{"formula": "Gd2RhGa4Ge2", "sg": "I4/mmm", "xc": "r²SCAN", "formation energy [eV/atom]": -0.70}
{"formula": "Zr2Pt2Bi", "sg": "P4/mbm", "xc": "r²SCAN", "formation energy [eV/atom]": -0.86}